First-principles data

* C2 S1 Sc4 in R$\bar{3}$m: r2SCAN meta-GGA volume 16.4 Å3/atom